methylated amorphous SiO2 (a model of SiOCH), with 2.8 Si-CH3 and 1.4 OH per nm², reaction Ru(tmm)(CO)3 → Ru(tmm)(CO)2* + CO (Ru(tmm)(CO)3 = tricarbonyl(trimethylenemethane)ruthenium) at a full inhibitor layer of tris(dimethylamino)(methyl)silane (bound by SiMe(NMe2)3 + H* → SiC5H15N2* + C2H7N; 0.7 per nm²), 1.45 nm² cell, gas at 10 Pa by transition-state theory on rev-vdW-DF2//r2SCAN+rVV10 (remark: not checked against measurements; one patch of a glass that a learned potential made; the slab may have a lower form; with estimated vibrations) -> base-10 logarithm of the per-site net rate in s⁻¹ at 150 °C, assuming no competing reactions -18.5, base-10 logarithm of the per-site net rate in s⁻¹ at 250 °C, assuming no competing reactions -15.1, base-10 logarithm of the per-site net rate in s⁻¹ at 350 °C, assuming no competing reactions -12.8